Calculated properties

Ag$_{3}$In(100) surface (Pmmn), 7.1 Å film by DFT (r2SCAN) → mean distance to the nearest neighbour 2.941 Å, distance between the film's outermost nuclei 5.077 Å, shortest distance between two atoms 2.908 Å
MoRuIrO$_{6}$(11$\bar{2}$0) surface (P3m1), 6.9 Å film by DFT (r2SCAN) (remark: doubtful) → mean distance to the nearest neighbour 2.024 Å, distance between the film's outermost nuclei 5.273 Å, shortest distance between two atoms 1.979 Å
Ca$_{2}$AuGa(110) surface (Fm$\bar{3}$m), 10.2 Å film by DFT (r2SCAN) → mean distance to the nearest neighbour 3.002 Å, distance between the film's outermost nuclei 7.964 Å, shortest distance between two atoms 2.918 Å
ErCu2In (Fm-3m), (110) surface, 9.2 Å film by DFT (PBEsol) → mean distance to the nearest neighbour 2.727 Å, distance between the film's outermost nuclei 7.873 Å, shortest distance between two atoms 2.694 Å
Sc2MnRh3 (P-3m1), (10-10) surface, 11.5 Å film by DFT (PBEsol) → mean distance to the nearest neighbour 2.596 Å, distance between the film's outermost nuclei 10.16 Å, shortest distance between two atoms 2.447 Å
AuCd-type MoPt(110) surface, 7.0 Å film by DFT (PBEsol) → mean distance to the nearest neighbour 2.616 Å, distance between the film's outermost nuclei 5.615 Å, shortest distance between two atoms 2.587 Å
InGa$_{2}$B$_{2}$P$_{5}$(11$\bar{2}$0) surface (R3m), 3.6 Å film by hybrid DFT (HSE06) → mean distance to the nearest neighbour 2.062 Å, distance between the film's outermost nuclei 2.703 Å, shortest distance between two atoms 1.854 Å
ScFeAl$_{2}$(110) surface (P4/mmm), 8.3 Å film by DFT (r2SCAN) → mean distance to the nearest neighbour 2.616 Å, distance between the film's outermost nuclei 6.982 Å, shortest distance between two atoms 2.488 Å